Calculated properties

| crystal | symmetry | theory | electronic DOS in a window of about ±0.4 eV centered on the Fermi energy [states/eV per atom] |
|---|---|---|---|
| monoclinic Zr<sub>6</sub>AlGa<sub>2</sub>N<sub>3</sub> | C2/m, monoclinic | r2SCAN | 0.360 |